Computed values

With HSE06 hybrid DFT, we obtain for a vacancy of O next to a vacancy of O in HfO2 in Pca21 (charge -1, spin 1/2, on the O site with 4 Hf at a mean 2.18 Å and the O site with 4 Hf at a mean 2.18 Å, about C1 symmetry, nucleus: Hf with 7 O at 2.03 to 2.26 Å, 3.48 Å from the atom with the most spin) (remark: this charge is never the stable one; the electron may be partly the host's own) a local spin population from Voronoi analysis of 0.010 electrons and an integrated d spin density inside the atomic PAW sphere of 0.009 electrons.
With PBEsol on HSE06 geometries, we obtain for a Mn substitutional on Si in β-Si3N4 (charge -1, spin 2, about Cs symmetry, nucleus: Mn with 4 N at 1.85 to 1.93 Å, part of the defect and with the most spin) a local spin population from Voronoi analysis of 3.394 electrons.
Calculations on a defect pair of substitutional B and a Co interstitial in diamond cubic Si in Fd-3m (charge 0, spin 1, about C3v symmetry, nucleus: Si with 1 B at 2.09 Å and 3 Si at 2.39 Å, 4.26 Å from the atom with the most spin) with DD-PBE0 on HSE06 geometries yield a local spin population from Voronoi analysis of -0.001 electrons.
With DD-PBE0 on HSE06 geometries, we obtain for a defect pair of a F substitutional on O and a Sn vacancy defect in rutile SnO2 in P4_2/mnm (charge -2, spin 1/2, about C1 symmetry, nucleus: Sn with 6 O at 1.93 to 2.12 Å, 2.1 Å from the atom with the most spin) a local spin population from Voronoi analysis of -0.005 electrons.
Calculations on a defect pair of an Al substitutional on Si and a F interstitial in alpha-quartz SiO2 (charge -1, spin 1/2, about C1 symmetry, nucleus: Si with 4 O at 1.59 to 1.62 Å, 3.14 Å from the atom with the most spin) with DD-PBE0 on HSE06 geometries yield a local spin population from Voronoi analysis of -0.001 electrons.
With HSE06 hybrid DFT, we obtain for interstitial B in zinc-blende SiGe in F-43m (an ordered alloy, charge 0, spin 1/2, about Cs symmetry, nucleus: Si with 4 Ge at 2.40 to 2.46 Å, 5.85 Å from the atom with the most spin) (remark: this charge is never the stable one) a local spin population from Voronoi analysis of 0.038 electrons, a spin-up minus spin-down s occupation in the atom's PAW sphere of 0.006 electrons and a p contribution to the site's PAW-sphere spin magnetisation of 0.013 electrons.
Calculations on a defect pair of an O substitutional on C and an O substitutional on C in 4H-SiC (4H polytype, charge +1, spin 1/2, on the hexagonal site of C and the hexagonal site of C, about C1 symmetry, nucleus: Si with 1 O at 1.68 Å, 2 C at 1.87 to 1.88 Å and 1 Si at 2.36 Å, 3.06 Å from the atom with the most spin) with DD-PBE0 on HSE06 geometries (remark: this charge is never the stable one) yield a local spin population from Voronoi analysis of 0.080 electrons.
With PBEsol on HSE06 geometries, we obtain for a Cu substitutional on Si in N2 O1 Si2 in Cmc2_1 (charge 0, spin 3/2, about C1 symmetry, nucleus: Si with 1 O at 1.62 Å and 3 N at 1.71 to 1.73 Å, 3.16 Å from the atom with the most spin) a local spin population from Voronoi analysis of 0.005 electrons.